Computed values

compound, space group, case, theory, result
Pt2Al3, P-3m1, "freestanding 0.65-nm-diameter nanowire oriented along the [10-10] direction, 15-atom Al9Pt6 repeat unit", r²SCAN, share of the bulk's bonds lost in the ideal cut (bonds of up to 3.09 Å) 35 %; share of undercoordinated atoms in the ideal cut 93 %
Ta2Si, I4/mcm, "freestanding 0.98-nm-diameter nanowire oriented along the [001] direction, 24-atom Ta16Si8 repeat unit", r²SCAN, share of the bulk's bonds lost in the ideal cut (bonds of up to 3.16 Å) 24 %; share of undercoordinated atoms in the ideal cut 71 %
Pd2Al3, P-3m1, "free-standing 0.49 nm diameter [2-1-10] nanowire, 5 atoms per repeat, as Al3Pd2", r²SCAN, share of the bulk's bonds lost in the ideal cut (bonds of up to 3.08 Å) 50 %; share of undercoordinated atoms in the ideal cut 100 %